PBEsol gives Ag6AsPO6 in R3 a conduction-band effective mass of 0.96 mₑ.
PBEsol predicts that Hf2Ti3Nb3C4 in P3m1 has a DOS near E_F (about ±0.4 eV) of 0.674 states/eV per atom.